Calculated properties

## FO3TaZn (space group P21, no. 4)
r2SCAN+rVV10 results
V/N: 11.6 Å^3/atom

## MoNbO4 (space group I41md, no. 109)
DFT-r2SCAN results
V/N: 11.4 Å^3/atom